crystal, system, theory, remark, "core-level Ru 3d5/2 binding energy (from the Fermi level, calibrated to one measured line) [eV]", core-level Ru 3d5/2 binding-energy shift (relative to the substrate's own line) [eV]
(2×2)-O_hcp/Ru(0001) at θ_O = 0.25, "surface Ru atom (bonded to 9 Ru, and to C of the adsorbate; 1.2 Å below the adsorbate-free surface's top heavy atom) beside intact adsorbed hexafluorobutadiene, adsorbate coverage of 0.99 per nm²", RPBE ΔSCF on r2SCAN+rVV10 geometries, "its lab check passed, but had no case like this; at best metastable, as a reacted form is lower; a bond of the surface opens", 279.62, -0.38